Simulation summary

| formula | system | method | remark | ²H NMR quadrupolar coupling parameter C_Q [MHz] | EFG asymmetry parameter η |
|---|---|---|---|---|---|
| amorphous In-Ga oxide (In:Ga = 1:2) | H atom (neighbours Ga at 1.61 Å (which has 3 O); nearest O at 2.71 and 2.76 Å) at an O vacancy holding one H (charge -1; as H on metal; the missing O was bonded to 3 Ga; nearest metals Ga at 1.9 Å, Ga at 2.1 Å, Ga at 2.4 Å, Ga at 2.7 Å and Ga at 3.4 Å) | r2SCAN | such values missed their lab check, which had only other elements; a learned potential made the glass; it may ionize in a larger cell; metals trap two of the electrons, and in HSE06 such forms are almost never as stable as charge +1 | 0.064 | 0.12 |
| a-GaZnO (Ga:Zn = 1:2) | H atom (of a hydroxyl; nearest O at 0.999 and 1.72 Å; its O has Ga at 1.89 Å (which has 4 O), Zn at 2.03 Å (4 O)) at interstitial H (charge +1; as a hydroxyl; nearest metals Ga at 2.4 Å, Zn at 2.4 Å, Zn at 2.5 Å, Zn at 2.9 Å and Zn at 3.0 Å) | HSE06 on r2SCAN geometries | such values missed their lab check, which had only other elements; a learned potential made the glass; includes a lasting rearrangement of the glass | 0.197 | 0.12 |
| amorphous In-Ga-Zn-O (In:Ga:Zn = 1:4:1) | H atom (neighbours Zn at 1.72 Å (which has 4 O), Ga at 1.82 Å (4 O); nearest O at 2.52 and 2.63 Å) at an O vacancy holding one H (charge -1; as H on metal; the missing O was bonded to 1 In, 1 Ga and 1 Zn; nearest metals Zn at 2.2 Å, Ga at 2.2 Å, In at 2.5 Å, Ga at 2.8 Å and Zn at 3.1 Å) | LAK on r2SCAN geometries | such values missed their lab check, which had only other elements; a learned potential made the glass; it may ionize in a larger cell; metals trap two of the electrons, and in HSE06 such forms are almost never as stable as charge +1 | 0.063 | 0.10 |
| amorphous In-Ga-Zn-O (In:Ga:Zn = 2:3:1) | H atom (of a hydroxyl; nearest O at 0.972 and 1.97 Å; its O has Ga at 2.05 Å (which has 6 O), Ga at 2.12 Å (5 O), In at 2.25 Å (5 O)) at an O vacancy holding two H (charge +2; as one H on metal and a hydroxyl; the missing O was bonded to 2 In and 2 Ga; nearest metals Ga at 1.9 Å, Ga at 2.4 Å, In at 2.5 Å, In at 3.0 Å and In at 3.4 Å) | r2SCAN | such values missed their lab check, which had only other elements; a learned potential made the glass | 0.270 | 0.04 |
| amorphous In-Zn oxide (In:Zn = 2:1) | H atom (neighbours In at 1.87 Å (which has 5 O), In at 1.94 Å (5 O); nearest O at 2.45 and 2.67 Å) at an O vacancy holding two H (charge +2; as one H on metal and a hydroxyl; the missing O was bonded to 4 In; nearest metals In at 1.9 Å, In at 2.0 Å, In at 2.4 Å, In at 2.6 Å and In at 3.3 Å) | r2SCAN | such values missed their lab check, which had only other elements; a learned potential made the glass; includes a lasting rearrangement of the glass | 0.061 | 0.15 |
| a-GaZnO (Ga:Zn = 1:5) | H atom (neighbours Ga at 1.62 Å (which has 3 O), Zn at 1.90 Å (3 O); nearest O at 2.74 and 2.78 Å) at an O vacancy holding two H (charge +2; as one H on metal and a hydroxyl; the missing O was bonded to 2 Ga and 1 Zn; nearest metals Ga at 1.7 Å, Zn at 2.0 Å, Ga at 2.9 Å, Zn at 3.0 Å and Ga at 3.3 Å) | r2SCAN | such values missed their lab check, which had only other elements; a learned potential made the glass | 0.062 | 0.32 |
| amorphous In-Ga-Zn-O (In:Ga:Zn = 5:1:3) | H atom (neighbours In at 1.85 Å (which has 4 O), In at 2.03 Å (5 O); nearest O at 2.43 and 2.44 Å) at an O vacancy holding one H (charge -1; as H on metal; the missing O was bonded to 4 In; nearest metals In at 1.8 Å, In at 1.9 Å, In at 2.1 Å, In at 2.8 Å and Ga at 3.7 Å) | r2SCAN | such values missed their lab check, which had only other elements; a learned potential made the glass; it may ionize in a larger cell; metals trap two of the electrons, and in HSE06 such forms are almost never as stable as charge +1 | 0.045 | 0.49 |
| amorphous In-Ga oxide (In:Ga = 1:5) | H atom (of a hydroxyl; nearest O at 0.977 and 1.95 Å; its O has Ga at 1.90 Å (which has 4 O), Ga at 2.06 Å (5 O)) at interstitial H (charge +1; as a hydroxyl; nearest metals Ga at 2.4 Å, Ga at 2.6 Å, Ga at 2.9 Å, Ga at 2.9 Å and In at 3.1 Å) | HSE06 on r2SCAN geometries | such values missed their lab check, which had only other elements; a learned potential made the glass; includes a lasting rearrangement of the glass | 0.259 | 0.05 |